DFT results

MoAs [P4/nmm, #129] / DFT-PBEsol / phonon-limited resistivity at 300 K: 21.9 μΩ cm